[PBEsol ΔSCF on r²SCAN+rVV10 geometries] α-cristobalite SiO2 (101) with silanol number α_OH = 4.9 nm⁻² (single silanols), surface O atom (bonded to Si, and to Hf of the adsorbate; 0.3 Å below the adsorbate-free surface's top heavy atom) beside the adsorbed product of the step O-Hf(NEt2)3* → O-Hf(NHEt)(NEt2)2* + CH2=CH2 (earlier: Hf(NEt2)4 binds at O-H and loses NEt2 as HNEt2), coverage = 0.61/nm2 (remark: its lab check passed, but had no case like this; the product may have lower forms): O 1s core ionization energy (relative to the vacuum level of the surface with no adsorbate, calibrated using one experimental peak) = 536.36 eV, O 1s chemical shift referenced to the substrate's own O 1s line = -1.59 eV
[PBEsol ΔSCF on r²SCAN+rVV10 geometries] amorphous Al2O3 with 7.2 OH per nm², surface O atom (bonded to H and 2 Al; donating an H bond to O; 2.5 Å below the adsorbate-free surface's top heavy atom) beside intact adsorbed AlMe3, coverage 0.90 per nm² (remark: its lab check passed, but had no case like this; one small patch, and a learned potential made the glass; the surface is metastable, as it has a lower form; at best metastable, as a reacted form is lower; a bond of the surface opens): O 1s core ionization energy (relative to the vacuum level of the surface with no adsorbate, calibrated using one experimental peak) = 537.88 eV, O 1s chemical shift referenced to the substrate's own O 1s line = 1.83 eV
[HSE06 ΔSCF on r²SCAN+rVV10 geometries] hydroxylated m-HfO2(001) at a bridging OH coverage of 7.6 nm⁻², surface O atom (bonded to H and 2 Hf, and to Hf of the adsorbate; 0.1 Å above the adsorbate-free surface's top heavy atom) beside the adsorbed product of the step O-H* + HfCl4 → O-HfCl3* + HCl, coverage = 0.95/nm2 (remark: its lab check passed, but had no case like this; the product may have lower forms): O 1s core ionization energy (relative to the vacuum level of the surface with no adsorbate, calibrated using one experimental peak) = 537.51 eV, O 1s chemical shift referenced to the substrate's own O 1s line = 2.20 eV
[HSE06 ΔSCF on r²SCAN+rVV10 geometries] OH/H-terminated Si(100)-(2×1) (one of each per dimer, all OH on the same side of the dimer row), O atom (in CO; bonded to C) of reacted CO (inserted into a surface Si-Si bond), coverage = 0.85/nm2 (remark: other products may be lower; less sure, as electrons probably drifted into a level that the hole pulls down): O 1s core ionization energy (relative to the vacuum level of the surface with no adsorbate, calibrated using one experimental peak) = 535.41 eV